Computed values

PdP2(001) surface (C2/c), 7.5-Å-thick slab by GGA-PBEsol => electron work function 4.97 eV